Fe1 W3 in R-3m by vdW-DF (remark: doubtful: it includes the strain energy of another functional's geometry) → enthalpy of formation 0.2 eV per atom
ordered SeIBr0.75Cl0.25 in P1 by r2SCAN+D3(BJ) → enthalpy of formation -0.3 eV per atom
Zr2SiGeO8 in I-4 by MS2 (remark: doubtful: it includes the strain energy of another functional's geometry) → enthalpy of formation -2.9 eV per atom
Ag1 Au1 Hf1 in I4mm by PBEsol → enthalpy of formation -0.4 eV per atom
Cd1 Ga3 Mg2 Sc6 in Cmmm by r2SCAN → enthalpy of formation -0.4 eV per atom
AlSbSiSe in P3m1 by PBEsol+D3(BJ) → enthalpy of formation -0.2 eV per atom
CdSbI in P21/m by optB88-vdW → enthalpy of formation -0.5 eV per atom
Rh1 V7 in Im-3m by MACE-MPA-0 (machine-learned potential) → enthalpy of formation -0.2 eV per atom
Ca1 Se2 Sn1 in P4/mmm by OFR2 → enthalpy of formation -1.3 eV per atom
orthorhombic BaSi2 by vdW-DF3-opt1 (remark: doubtful: it includes the strain energy of another functional's geometry) → enthalpy of formation -0.4 eV per atom [lab value: formation enthalpy = -36.6 kcal/mol (298 K)]
Cl4 Cs1 O1 V1 in C2 by r2SCAN → enthalpy of formation -1.9 eV per atom
CuCd2AlSe4 in I-42m by PBEsol → enthalpy of formation -0.6 eV per atom